{"compound": "one-dimensional long-period superstructure PdCu3", "space_group": "P4/mmm", "method": "r²SCAN-L", "enthalpy of formation [eV per atom]": -0.10}
{"compound": "monoclinic B1 Ga7 N8", "space_group": "Cm", "method": "r2SCAN", "enthalpy of formation [eV per atom]": -0.61}
{"compound": "orthorhombic Al1 Cu1 Sc1", "space_group": "Amm2", "method": "r2SCAN", "enthalpy of formation [eV per atom]": -0.45}
{"compound": "hexagonal Ba1 Se3 Ta1", "space_group": "P6_3/mmc", "method": "r²SCAN+rVV10", "enthalpy of formation [eV per atom]": -1.53}
{"compound": "orthorhombic La3 Pb1 Sn6", "space_group": "Cmmm", "method": "r2SCAN", "enthalpy of formation [eV per atom]": -0.66}
{"compound": "monoclinic Cs3 Ga1 Se3", "space_group": "P2_1/c", "method": "r2SCAN", "enthalpy of formation [eV per atom]": -1.30}
{"compound": "BiIn3S6", "space_group": "P21/m", "method": "r²SCAN+rVV10", "enthalpy of formation [eV per atom]": -0.67}
{"compound": "InB3O6", "space_group": "C2", "method": "HSE06", "enthalpy of formation [eV per atom]": -2.29}
{"compound": "orthorhombic Mo2 Se3 Te1", "space_group": "Cmce", "method": "r²SCAN+D4", "enthalpy of formation [eV per atom]": -0.63}
{"compound": "L12 TaRh3", "space_group": "Pm-3m", "method": "PBEsol", "enthalpy of formation [eV per atom]": -0.62}
{"compound": "orthorhombic Ba2 O4 Pb1", "space_group": "Pbam", "method": "r2SCAN", "enthalpy of formation [eV per atom]": -2.15}
{"compound": "Y5HfN4", "space_group": "C2/m", "method": "r2SCAN", "enthalpy of formation [eV per atom]": -1.49}